Within DFT (PBEsol), cubic Na3SbSe4 [I-43m] (at 6 GPa) (remark: without LO-TO splitting) is found to have a top optical phonon of 265 cm⁻¹.

cubic BeZrIrAl [P-43m] was studied in PET-OMat-S (machine-learned potential), where its volume equals 15.2 Å³ per atom.

hexagonal YRu2Cd3 [P6/mmm] (at 20 GPa) was studied in PBEsol+DMFT, where its largest lasting moment of a d shell in the paramagnet equals 0.199 μB, its largest instantaneous moment of a d shell equals 1.446 μB and its mass enhancement of the quasiparticles equals 1.195.

Within r2SCAN+rVV10, orthorhombic CsMg3ZnPAs2 [Pmm2] is found to have a hole mass (harmonic mean over directions) of 0.459 m_e and a median energy of the optical transitions of 4.379 eV.